Cu2SiSe3 in Cmc21 by DFT (r2SCAN) -> elastic stiffness constant C11 118 GPa, elastic stiffness constant C12 53.2 GPa, elastic stiffness constant C13 41.0 GPa, elastic stiffness constant C22 116 GPa, elastic stiffness constant C23 42.1 GPa, elastic stiffness constant C33 141 GPa
InB3O6 in C2 by DFT (r2SCAN) -> elastic stiffness constant C46 -4.2 GPa
Al10Si2O19 in Pm by DFT (r2SCAN) -> elastic stiffness constant C46 1.2 GPa
lanthanum calcium oxyborate (Ca4LaO(BO3)3) in Cm by DFT (r2SCAN) -> elastic stiffness constant C46 6.3 GPa
HgBeTe2 in Cm by r2SCAN+rVV10 and r2SCAN -> elastic stiffness constant C46 6.4 GPa
RhPS in Pca21 by DFT (r2SCAN) -> elastic stiffness constant C11 382 GPa, elastic stiffness constant C12 67.1 GPa, elastic stiffness constant C13 69.5 GPa, elastic stiffness constant C22 363 GPa, elastic stiffness constant C23 65.5 GPa, elastic stiffness constant C33 390 GPa
Mg7Al22O40 in Cm by DFT (r2SCAN) -> elastic stiffness constant C44 99.9 GPa, elastic stiffness constant C55 94.0 GPa, elastic stiffness constant C66 127 GPa, elastic stiffness constant C15 36.0 GPa, elastic stiffness constant C25 -38.4 GPa, elastic stiffness constant C35 -6.6 GPa
SbP5 in Cm by r2SCAN+rVV10 and r2SCAN -> elastic stiffness constant C44 6.1 GPa, elastic stiffness constant C55 9.7 GPa, elastic stiffness constant C66 46.5 GPa, elastic stiffness constant C15 2.4 GPa, elastic stiffness constant C25 7.2 GPa, elastic stiffness constant C35 -3.3 GPa
SrAg2GeSe2S2 in C2 by DFT (r2SCAN) -> elastic stiffness constant C11 75.0 GPa, elastic stiffness constant C12 36.2 GPa, elastic stiffness constant C13 37.8 GPa, elastic stiffness constant C22 49.3 GPa, elastic stiffness constant C23 35.9 GPa, elastic stiffness constant C33 73.8 GPa
MgHg2Se2S in Cmc21 by r2SCAN+rVV10 and r2SCAN -> elastic stiffness constant C11 74.7 GPa, elastic stiffness constant C12 48.0 GPa, elastic stiffness constant C13 39.7 GPa, elastic stiffness constant C22 74.4 GPa, elastic stiffness constant C23 40.4 GPa, elastic stiffness constant C33 88.2 GPa
Cu4TiTe4 in I-42m by DFT (r2SCAN) -> elastic stiffness constant C11 82.9 GPa, elastic stiffness constant C12 41.6 GPa, elastic stiffness constant C13 44.1 GPa, elastic stiffness constant C33 90.1 GPa, elastic stiffness constant C44 33.4 GPa, elastic stiffness constant C66 37.9 GPa
Cu2SiTe2Se in Cmc21 by DFT (r2SCAN) -> elastic stiffness constant C11 105 GPa, elastic stiffness constant C12 46.3 GPa, elastic stiffness constant C13 33.5 GPa, elastic stiffness constant C22 103 GPa, elastic stiffness constant C23 32.3 GPa, elastic stiffness constant C33 122 GPa
WO(PO4) in P212121 by r2SCAN+U and HSE06 -> elastic stiffness constant C44 57.1 GPa, elastic stiffness constant C55 52.0 GPa, elastic stiffness constant C66 71.4 GPa
ordered Hg0.25Zn0.75Se in Pmn21 by r2SCAN+rVV10 and r2SCAN -> elastic stiffness constant C11 96.3 GPa, elastic stiffness constant C12 51.0 GPa, elastic stiffness constant C13 40.5 GPa, elastic stiffness constant C22 96.4 GPa, elastic stiffness constant C23 40.3 GPa, elastic stiffness constant C33 119 GPa
BaAu2GeSe2S2 in C2 by r2SCAN+rVV10 and r2SCAN -> elastic stiffness constant C44 12.0 GPa, elastic stiffness constant C55 21.8 GPa, elastic stiffness constant C66 12.0 GPa, elastic stiffness constant C15 -8.0 GPa, elastic stiffness constant C25 -4.9 GPa, elastic stiffness constant C35 -10.4 GPa
CH3LaO7S in P43 by r2SCAN+rVV10 and r2SCAN -> elastic stiffness constant C16 1.6 GPa